Formula; System; Method; Remark; Result
MoO2I2* dissociation to MoO2I* + I* on CH3/Mo(321) with 7.2 CH3 species/nm²; surface cell area 1.11 nm²; rev-vdW-DF2; "this method missed its lab check on clean surfaces' barriers; the layer rearranges into a higher form than its reference, and a lower one may exist; the search may have missed a lower arrangement of the layer; no saddle, and the path may rise further"; "maximum energy along the proposed reaction path, relative to the adsorbed reactant 0.68 eV; E_max(proposed path) − E(gas-phase reactant) -3.11 eV"
the reaction Ru(C6H6)(chd)* → Ru(C6H6)* + chd* on Ru(10-15) precovered with 5.9 O per nm²; 1.69 nm² cell, chd: 1,3-cyclohexadiene; optB88-vdW//rev-vdW-DF2; "the same calculation in rev-vdW-DF2 missed its lab check on clean surfaces' barriers; the layer rearranges into a higher form than its reference, and a lower one may exist; an adsorbate's ring lies on the surface, and has nearly left its metal; the barrier may be far too high, as the path may not begin at the reactant's lowest pose; the search may have missed a lower arrangement of the layer; no saddle was found on the path"; maximum energy along the proposed reaction path, relative to the adsorbed reactant 0.56 eV
formation of O2* and O* from O3* on the Ir(111) slab with EtCp preadsorbed at a surface density of 1.2 nm⁻²; surface cell area 1.61 nm²; RPBE//rev-vdW-DF2; "an adsorbed state may be short-lived; it may split as it lands; no saddle, as the path falls straight to the products"; maximum energy along the proposed reaction path, relative to the adsorbed reactant 0.07 eV
bond cleavage in adsorbed MoBr3 yielding MoBr2* + Br* on the Mo/Si termination of tetragonal MoSi2(110); -; rev-vdW-DF2; "this method missed its lab check; no saddle, and the path may rise further; the top lies below the separated reactants or products"; maximum energy along the proposed reaction path, relative to the adsorbed reactant 0.07 eV